DFT results

DFT (PBEsol) gives Sr2UMnO6 in Fm-3m a maximum local spin moment of 3.313 Bohr magnetons. hybrid DFT (HSE06) predicts that VF3 in Pm-3m (spins up-down-up-down) has a maximum local spin moment of 1.531 Bohr magnetons. vdW-DF-C09 predicts that FeMoO₄Cl in P4/nmm has a maximum local spin moment of 3.832 Bohr magnetons. hybrid DFT (HSE06) predicts that GdS₂ in P2₁/c has a maximum local spin moment of 6.865 Bohr magnetons. hybrid DFT (HSE06) gives Ca₃RuO₆ in C2/m a maximum local spin moment of 1.472 Bohr magnetons. rMS-RPBEl predicts that MnTi₂Se₄ in C2/m (spins up-up-down) has a maximum local spin moment of 3.909 Bohr magnetons and an energy difference ΔE with respect to the FM-initialised solution of 53.15 meV per Mn atom. rev-vdW-DF2 gives HfZrVS₆ in P3m1 a maximum local spin moment of 1.112 Bohr magnetons. DFT (PBEsol) predicts that NiGaF₅ in Immm has a maximum local spin moment of 1.724 Bohr magnetons.